Crystal & Case & Method & Remark & log10(net TOF / s⁻¹) at 150 °C, without competing reactions & log10(net TOF / s⁻¹) at 250 °C, without competing reactions & log10(net TOF / s⁻¹) at 350 °C, without competing reactions \\
\hline
amorphous SiO2 with 4.1 OH per nm² & reaction Mo(cht)(CO)3 → Mo(cht)(CO)2* + CO (Mo(cht)(CO)3 = tricarbonyl(cycloheptatriene)molybdenum) at a full inhibitor layer of acetic acid (bound by AcOH + OH* → C2H3O2* + H2O; 3.4 per nm²), 1.45 nm² cell, gas at 10 Pa & transition-state theory on r2SCAN+rVV10 & not checked against measurements; a spectator ligand has slipped on or left its metal; a structure isn't fully relaxed; from a constrained structure, not a true saddle; one patch of a glass that a learned potential made; the separated products may be too high; the slab has a lower form; with estimated vibrations & -20.8 & -17.1 & -14.5 \\